Simulation summary

We ran r2SCAN meta-GGA on Ti2CN (#123) and found that its formation energy from the elements is -1.50 eV/atom.
When Sr4CdO5 (#87) is calculated with r2SCAN meta-GGA, the formation energy from the elements is -2.62 eV/atom.
We ran r2SCAN meta-GGA on In2TiF6 (#164) and found that its formation energy from the elements is -2.87 eV/atom.
We ran r2SCAN meta-GGA on Y3Co8Sn4 (P63mc) and found that its formation energy from the elements is -0.27 eV/atom.
When Ti2InC (P63/mmc) is calculated with r2SCAN meta-GGA, the formation energy from the elements is -0.79 eV/atom.
When 9R perovskite BaSiO3 is calculated with r2SCAN meta-GGA, the formation energy from the elements is -2.99 eV/atom. Experimentally, BaSiO3 (P212121) has a formation enthalpy of -3.3655 eV/atom (298 K).
We ran r2SCAN meta-GGA on Sr2RhC2 (#164) and found that its formation energy from the elements is -0.29 eV/atom.
We ran r2SCAN meta-GGA on benitoite (BaTiSi3O9) and found that its formation energy from the elements is -3.20 eV/atom.